DFT (PBEsol) run on monoclinic CsH4AlO2F4 [C2/c], neutral hydrogen monovacancy (V_H) (site 2 of 2), 24-atom simulation cell, with respect to the elemental phases finished: defect formation energy = 3.7 eV
PET-OMat-S (machine-learned potential) run on Fe3Co5 [R-3m], Ga substituting for Co (next to 8 Co), 1 in 20 finished: substitution energy = -0.9 eV
HISS run on Hf5Ti3C8 [Cm], B substituting for C (site 4 of 8), 1 in 24 finished: density of states within about 0.4 eV of the Fermi level = 0.111 states/eV per atom
DFT (r2SCAN) run on ScTiCo2 [P4/mmm], (110) surface, 4.2 Å film (remark: doubtful) finished: net moment = 0.1 μB/atom
hybrid DFT (HSE06) run on L12 TaCo3 [Pm-3m], ruthenium at the tantalum position (Ru_Ta), site fraction 1/8 finished: density of states within about 0.4 eV of the Fermi level = 0.599 states/eV per atom
hybrid DFT (HSE06) run on RbHg2InTe4 [I222], (010) surface, 13.2 Å film finished: electron affinity = 3.6 eV
HISS run on tetragonal TiNb2Sb [P4_2/mmc] finished: density of states within about 0.4 eV of the Fermi level = 0.756 states/eV per atom
DFT (PBEsol) run on L12 Fe3Pt [Pm-3m], Mn substituting for Fe, 1 in 24 finished: lattice constant a = 3.676 Å, mean distance from the doped site to its 12 nearest neighbours = 2.626 Å, change in volume per atom = 0.261 %
DFT (r2SCAN) run on Mg3Y3CuSi2 [P-62m], (10-10) surface, 12.4 Å film finished: density of states within about 0.2 eV of the Fermi level = 0.476 states/eV per atom
hybrid DFT (HSE06) run on tetragonal cesium sodium iron chloride [I4/mmm], sulfur at the chlorine position (S_Cl), site fraction 1/18 finished: substitution energy = 3.1 eV
PBEsol+D3(BJ) run on orthorhombic Sr3Sn2O7 [Cmcm], arsenic at the oxygen position (As_O) (site 1 of 4), site fraction 1/28 finished: net spin moment of the cell = 1 μB, largest spin moment on one atom = 0.641 μB
hybrid DFT (HSE06) run on rhombohedral Sn2BiTaO6 [R3], aluminum at the tin position (Al_Sn) (site 2 of 2), site fraction 1/8 (remark: doubtful: it includes the strain energy of another functional's geometry) finished: substitution energy = -0.9 eV
DFT (PBEsol) run on rhombohedral ScPd4Ga2Al [R-3m] finished: volume = 15 Å³/atom
DFT (r2SCAN) run on trigonal MgZn2O3 [P-3m1], (11-20) surface, t_film = 7.5 Å finished: electron affinity = 4.0 eV
DFT (r2SCAN) run on monoclinic CaPdAs2 [P2_1/m], neutral helium at an interstitial site (He_i), 32-atom simulation cell, with respect to the elemental phases finished: defect formation energy = 1.2 eV
DFT (r2SCAN) run on trigonal Hf2ZrC2N [P-3m1], (10-10) surface, t_film = 11.3 Å finished: surface energy = 4.0 J/m2